## Ge/ZnSe heterostructure on a (110) Ge substrate
HSE06 + SOC results
hole barrier from the first layer into the second: 1.554 eV
theoretical first layer's gap: 0.716 eV
theoretical second layer's gap: 2.319 eV
experiment: the interface of Ge with ZnSe: valence band offset 1.52 eV (Ge's edge is the higher)